BLYP gives a Mg dopant on a Zn site (Mg(Zn)) (next to 1 Pd and 2 Zn) in Ba3Pd2Zn4 (No. 12) (sublattice concentration 1/12) (remark: doubtful: it includes the strain energy of another functional's geometry) a ΔE_sub of 0.35 eV.